Calculated properties

Within MACE-MPA-0 (machine-learned potential), LuSbTe (I4/mmm, tetragonal) is found to have a formation energy from the elements of -0.96 eV/atom.
Ti2PtPd (P4/mmm) was studied in HSE (remark: doubtful: it includes the strain energy of another functional's geometry), where its formation energy from the elements equals -0.78 eV/atom.
Within HSE, ordered PtSi$_{0.75}$Ge$_{1.25}$ (P$\bar{4}$3m, cubic) is found to have a formation energy from the elements of -0.39 eV/atom.
Within r2SCAN+D3(BJ)-ATM, Ba$_2$ScAgO$_4$ (P4/mmm, tetragonal) is found to have a formation energy from the elements of -2.75 eV/atom.
Cd5HgTe6 (P3m1) was studied in PET-MAD-S 1.6 (machine-learned potential), where its formation energy from the elements equals -0.52 eV/atom.
Cs$_3$KAu$_2$P$_2$ (Pm, monoclinic) was studied in PET-OMat-S+D3(BJ) (machine-learned potential), where its formation energy from the elements equals -0.45 eV/atom.
BeHg4STe4 (Imm2) was studied in r²SCAN, where its formation energy from the elements equals -0.22 eV/atom.
ilmenite-type lithium metaarsenate (R$\bar{3}$, rhombohedral) was studied in HSE, where its formation energy from the elements equals -1.67 eV/atom.
Zn$_3$Cd$_2$HgTe$_6$ (P3m1, trigonal) was studied in DFT-LDA (remark: doubtful: it includes the strain energy of another functional's geometry), where its formation energy from the elements equals -0.30 eV/atom.
Within HSE, PdRh3 (P4/mmm) (remark: doubtful: it includes the strain energy of another functional's geometry) is found to have a formation energy from the elements of 0.06 eV/atom.
Sn$_3$TeS$_3$Se$_2$ (Cm, monoclinic) was studied in rVV10, where its formation energy from the elements equals -0.32 eV/atom.
Nb8NiRu3 (C2/m) was studied in r2SCAN+rVV10, where its formation energy from the elements equals -0.13 eV/atom.
Ti4C2SbAs (P-6m2) was studied in MS-PBEl, where its formation energy from the elements equals -0.85 eV/atom.
Ir$_2$PtNi (I$\bar{4}$m2, tetragonal) was studied in PET-OMat-S (machine-learned potential), where its formation energy from the elements equals 0.00 eV/atom.
Sc$_2$AuCu (Fm$\bar{3}$m, cubic) was studied in r²SCAN, where its formation energy from the elements equals -0.59 eV/atom.
As measured, NaO2Cl (C2/c) has a formation enthalpy of -303.7 kJ/mol (single crystal). NaO$_2$Cl (Cmcm, orthorhombic) was studied in GGA-PBEsol, where its formation energy from the elements equals -0.68 eV/atom.